## Fe2Se3S [Pm, monoclinic]
HSE06 results
electronic permittivity: 11.9
refractive index: 3.45
birefringence: 0.535
reflectance below the gap: 0.303
electronic polarisability: 17.6 Å³ per formula unit

## HgAgSI [Pmma, orthorhombic]
r²SCAN and r²SCAN+rVV10 results
electronic permittivity: 6.11
ionic permittivity: 6.03
refractive index: 2.47
birefringence: 0.140
reflectance below the gap: 0.180
electronic polarisability: 17.3 Å³ per formula unit